{"compound": "antiperovskite Ti3AlN", "system": "(001) in-plane biaxial strain of +1.5%", "method": "r2SCAN", "average volume per atom [A^3/atom]": 14.1}
{"compound": "Co2Al3", "space_group": "R-3m", "method": "PET-OMat-S (machine-learned potential)", "isotropic shear modulus μ (Hill approximation) [GPa]": 57.33, "aggregate Young's modulus Y (VRH) [GPa]": 149.3, "elastic constant C11 [GPa]": 194.8, "elastic constant C12 [GPa]": 103.2, "elastic constant C13 [GPa]": 65.71, "elastic constant C33 [GPa]": 276.8}
{"compound": "In2AsN", "space_group": "P-4m2", "system": "(001) in-plane biaxial strain of -2%", "method": "PBEsol", "mean carrier speed at the Fermi energy [10⁵ m/s]": 3.163, "strain energy [meV atom⁻¹]": 5.059, "mean in-plane stress (negative in compression) [GPa]": -1.902}
{"compound": "KLaSnRuO6", "space_group": "F-43m", "method": "vdW-DF-cx", "N(E) within ~0.2 eV of E_F [states/eV per atom]": 0.418, "spin polarization near the Fermi level [%]": -85.65, "maximum spin magnetic moment on a single atom [Bohr magnetons]": 1.262}